First-principles data

compound; symmetry; case; functional; remark; result
Al6Co4NbTa; I4/mmm, tetragonal; biaxially strained by +0.5% in the (100) plane; DFT (r2SCAN); -; "c-axis length 19.52 Å; mass density 7.108 g/cm3; average nearest-neighbor distance 2.509 Å; minimum distance from Co to its nearest neighbors 2.440 Å; first-shell Co bond distance (max.) 2.470 Å; lattice strain Δd/d0 of the (100) planes -0.380 %"
Al2Ga3N4P; R3m, rhombohedral; biaxially strained by +0.5% in the (10-10) plane; DFT (r2SCAN); -; "c-axis length 40.95 Å; mass density 4.624 g/cm3; average nearest-neighbor distance 1.961 Å; minimum distance from N to its nearest neighbors 1.898 Å; first-shell N bond distance (max.) 1.991 Å; lattice strain Δd/d0 of the (10-10) planes -0.357 %"
chalcopyrite CuBSe2; I-42d; -1.5% biaxial strain in the (100) plane; hybrid DFT (HSE06); -; "c-axis length 9.435 Å; mass density 5.774 g/cm3; average nearest-neighbor distance 2.149 Å; minimum distance from Se to its nearest neighbors 2.063 Å; first-shell Se bond distance (max.) 2.073 Å; lattice strain Δd/d0 of the (100) planes 1.432 %"
ScY3O6; R-3, rhombohedral; uniaxial strain ∥ [11-20]: +2%; DFT (r2SCAN); -; "c-axis length 10.85 Å; mass density 4.766 g/cm3; average nearest-neighbor distance 2.153 Å; minimum distance from Sc to its nearest neighbors 2.101 Å; first-shell Sc bond distance (max.) 2.163 Å; average lateral strain -0.633 %"
NaBrCl2; R-3m, rhombohedral; -; DFT-PBEsol; doubtful; c-axis length 11.55 Å
Al4MgSr; P6/mmm, hexagonal; uniaxial strain ∥ [11-20]: -1%; DFT (r2SCAN); -; "c-axis length 7.307 Å; first-shell Sr bond distance (max.) 3.653 Å"
CdSiF6; R-3; -; hybrid DFT (HSE06); -; "c-axis length 13.58 Å; mass density 3.940 g/cm3; average nearest-neighbor distance 1.760 Å; minimum distance from F to its nearest neighbors 1.691 Å; first-shell F bond distance (max.) 1.691 Å"
WMo3N4; P-6m2, hexagonal; uniaxial strain ∥ [11-20]: +0.8%; DFT (r2SCAN); -; "c-axis length 2.851 Å; mass density 10.78 g/cm3; average nearest-neighbor distance 2.160 Å; minimum distance from W to its nearest neighbors 2.164 Å; first-shell W bond distance (max.) 2.170 Å; average lateral strain -0.178 %"